Computed values

Compound & Case & Theory & Remark & Energy of the transition state relative to the neutral site alone and a free H atom [eV] & E_fin relative to the isolated neutral site and a free H atom [eV] \\
\hline
O vacancy adjacent to the Si(001)/SiO2 interface in model 3 & 5.7 Å into the amorphous SiO2 from interface 1, total charge 0, reaction: Si-Si + a free H atom → Si• + H-Si, or a bridge of H & r²SCAN+rVV10 & one path at one site in one model; not checked against measurements & -0.16 & -1.85 \\